{"formula": "cubic KTiF₃", "sg": "Pm3̄m, no. 221", "xc": "r2SCAN+rVV10", "density ρ [g/cm3]": 3.30, "cohesive energy per atom [eV/atom]": 4.86}
{"formula": "tetragonal BaCrAlP₂", "sg": "P4₂/mmc, no. 131", "xc": "r2SCAN meta-GGA", "V/N [Å³/atom]": 21}
{"formula": "monoclinic FeO (iron(II) oxide)", "sg": "P2₁/c, no. 14", "xc": "r2SCAN+U", "calculated minimum direct energy gap [eV]": 1.85}
{"formula": "Li11Si2B3", "sg": "Cmmm", "xc": "DFT (PBE)", "magnetic moment [Bohr magnetons per atom]": 0.0}
{"formula": "orthorhombic ThIrIn", "sg": "Pnma, no. 62", "xc": "r2SCAN meta-GGA", "density ρ [g/cm3]": 13.12, "ΔE vs. competing phases [meV/atom]": 17, "cohesive energy per atom [eV/atom]": 6.01, "electronic density of states at the Fermi level N(E_F) [per eV per atom]": 0.48}
{"formula": "monoclinic Cs₄Pb₅", "sg": "P2₁, no. 4", "xc": "r2SCAN meta-GGA", "E_f [eV/atom]": -0.3}
{"formula": "BaMn2As2", "sg": "I4/mmm", "xc": "HSE06 hybrid DFT", "calculated minimum direct energy gap [eV]": 1.39, "density ρ [g/cm3]": 5.46}
{"formula": "tetragonal K₂ZnSiO₄", "sg": "I4̄, no. 82", "xc": "r2SCANh", "magnetic moment [Bohr magnetons per atom]": 0.0}
{"formula": "orthorhombic Cr₂TiVO₈", "sg": "Imm2, no. 44", "xc": "r2SCAN+U", "maximum local magnetic moment [Bohr magnetons]": 2.22, "magnetization [T]": 0.49, "ferromagnetic stabilization energy relative to the lowest competing magnetic order [meV per magnetic atom]": 4.5}
{"formula": "orthorhombic Ba₃Au₄Se₄F₂", "sg": "Fmmm, no. 69", "xc": "HSE06 hybrid DFT", "calculated VBM–CBM gap [eV]": 1.8}
{"formula": "hexagonal MnPtAl", "sg": "P6₃/mmc, no. 194", "xc": "DFT (PBE)", "V/N [Å³/atom]": 15}
{"formula": "RbRh(SO4)2", "sg": "C2/m", "xc": "r2SCAN+rVV10", "density ρ [g/cm3]": 3.85, "ΔE vs. competing phases [meV/atom]": -36, "cohesive energy per atom [eV/atom]": 4.50}
{"formula": "cubic Ba₂MnTeO₆", "sg": "Fm3̄m, no. 225", "xc": "r2SCAN with spin-orbit coupling in second variation", "r2SCAN orbital moment on the atom with the largest magnetic moment [Bohr magnetons]": 0.000}
{"formula": "Mn2Ni4GaSn", "sg": "P4/mmm", "xc": "r2SCAN meta-GGA", "maximum local magnetic moment [Bohr magnetons]": 3.82, "magnetization [T]": 1.09, "Fermi-level spin polarization magnitude [%]": 29, "ferromagnetic stabilization energy relative to the lowest competing magnetic order [meV per magnetic atom]": 34}
{"formula": "WMn2B2", "sg": "Cmmm", "xc": "r2SCAN meta-GGA", "magnetic moment [Bohr magnetons per atom]": 0.7}
{"formula": "hexagonal KAgS", "sg": "P6₃/mmc, no. 194", "xc": "optB86b-vdW", "E_f [eV/atom]": -0.7}